At the r²SCAN+rVV10 level, the (101) surface of B5AsP4 (I-4) shows a surface energy of 2.31 J/m².
According to r2SCAN, BaHfSe3 (Pnma) has a calculated least direct gap of 0.43 eV.
According to r²SCAN+rVV10, NaScBi (I4/mmm) has an energy of formation of -0.54 eV per atom.
According to r2SCAN, η2-CuAl has an energy of formation of -0.24 eV per atom. Measurements on CuAl (C2/m) find a formation enthalpy of -39.9 kJ/mol, or -0.207 eV/atom (η2).
At the r2SCAN level, the (101) surface of BaAcSiO3N (P21/c) shows an adsorption energy of whole H2 in r2SCAN of -0.14 eV.
According to r2SCAN, CoPt2 (I4_1/amd) has an energy of formation of -0.13 eV per atom.
According to r²SCAN+U, Cu3Nb2O8 (P-1) has a net moment of 0.00 μB per atom.
According to r²SCAN+U, Ba12CoMo11O48 (C2) has a shear modulus of 25 GPa and a Young's modulus of 66 GPa.
At the vdW-DF3-opt2 level, BaPb2As2 (R-3m) shows an exfoliation energy of 26.9 meV/Å², a depth of a free layer's highest filled level below the vacuum's of 3.98 eV, a net moment of a free layer of 0 μB per nm², a calculated excess of a free layer's least direct gap over its band gap of 0.00 eV and a calculated excess of a free layer's band gap over the crystal's of 0.55 eV.
At the r2SCAN level, Zn2SnSiP4 (I-4) shows a bulk modulus of 82 GPa.
At the r²SCAN+rVV10 level, dipotassium monosulfide (Amm2) shows an energy of formation of -1.26 eV per atom. When K2S (Fm-3m) is measured, the formation enthalpy is -380.7 kJ/mol (298 K).
At the r2SCAN level, Sc3TiC2 (P-4m2) shows a bulk modulus of 97 GPa.